Calculated properties

Formula & Symmetry & Case & Functional & Remark & G$_{surf}$/G$_{total}$ (ballistic, surface states having over 75% of their weight within 5 Å of the surface) [%] \\
\hline
AlRu & Pm$\bar{3}$m, no. 221 & freestanding 4.01-nm-thick (110)-oriented thin film, 19-layer slab at 300 K, current in the [001] direction, from site projections within atomic spheres & DFT-r2SCAN & a slightly lower magnetic state may exist & 1 \\